DFT results

amorphous InGaZnO4, Zn atom (bonded to 4 O; to 5 O without the defect; 2.49 Å from the defect) at an O vacancy holding one H (charge +1; as H on metal; the missing O was bonded to 2 In and 2 Zn; nearest metals Zn at 1.9 Å, In at 2.0 Å, In at 2.4 Å, Zn at 2.5 Å and Zn at 3.8 Å) by DFT-r2SCAN (remark: such values missed their lab check; a learned potential made the glass) => electric quadrupole interaction constant C_Q(⁶⁷Zn) -32.7 MHz, EFG asymmetry parameter η 0.78